First-principles data

Q: What does GGA-PBEsol give for tetragonal Hg₂SeTe (P4̄m2, No. 115)?
A: The elastic constant C44 is 18.94 GPa, the Poisson's ratio (Hill average) is 0.366, the longitudinal speed of sound in a polycrystal is 2.846 km/s, the transverse speed of sound in a polycrystal is 1.308 km/s and the elastic Debye temperature is 138.5 K.